Task: estimate the r2SCAN+rVV10 result for the reaction Si-F + H2S → Si-SH + HF of one molecule with one Si-F bond in FSG dielectric (SiOF) with [F] = 7 at.% (Si₃₆F₈O₆₈) (at one 1.58 Å bond picked for a low transition state and for a low product, with the attacked Si bonded to 1 F and 3 O, and the leaving F to 1 Si, with the molecule beside it, before it reacts) (remark: the glass is a bond-switching model).
Answer: distance from the attacked Si to the leaving F 1.58 Å, distance from the attacked Si to the molecule's S 6.18 Å, distance from the molecule's S to the transferred H 1.34 Å and distance from the leaving F to the transferred H 4.21 Å